Calculated properties

| compound | symmetry | case | method | remark | theoretical shear strength normalised by the shear modulus |
|---|---|---|---|---|---|
| C | P63/mmc | graphitic structure, in shear on (0001) along [1-100], other stresses relaxed | r²SCAN+rVV10 | this method missed its lab check; so low a stress is rough, and there may be a later peak | 0.057 |